DFT results

1. extra hydrogen atom in an interstitial position near the boundary between HfO₂ (amorphous) and WS₂ (monolayer), 0.4 Å from interface 2 on the monolayer WS₂ side, q = +1: bonded to 1 O, q = -1: bonded to 1 Hf: HSE06+D3(BJ) (remark: one site in one model; a metastable level; this method missed its lab check; includes rebonding) optical (0 → -1) transition level above the monolayer WS₂ VBM 1.97 eV, ionic relaxation energy in charge state -1 after a vertical transition from charge state 0 0.79 eV, optical (-1 → 0) transition level above the monolayer WS₂ VBM 0.22 eV, ionic relaxation energy in charge state 0 after a vertical transition from charge state -1 0.96 eV, ΔQ = (Σ mi ΔR_i²)^½ between charge states 0 and -1 5.4 amu^½ Å